PET-MAD-S 1.6+D3(BJ) (machine-learned potential) predicts that Ga5Al3S8 (P3m1, #156) has an arithmetic mean of the Voigt and Reuss shear moduli of 21.49 GPa, a VRH-averaged elastic modulus E of 54.22 GPa, an elastic tensor component C11 of 121.0 GPa, an elastic tensor component C12 of 38.74 GPa, an elastic tensor component C13 of 11.28 GPa and an elastic tensor component C33 of 39.00 GPa.
SCAN predicts that AlMn (Pm-3m, #221) (remark: not the ground state) has a largest atomic spin magnetic moment of 2.732 μ_B. Experimentally, AlMn (τ, P4/mmm) has an ordered moment of 1.94 μB (for Mn).